DFT results

HgSnS (P-1), neutral S vacancy, 36-atom cell, from the pure elements
functional: PET-OMAD-S (machine-learned potential)
formation energy: 1.6 eV

cubic Mg-Sc-Ir-Ni compound MgScIrNi(110) (F-43m), 6.6 Å thick layer
functional: r2SCAN+rVV10
work function Φ: 4.2 eV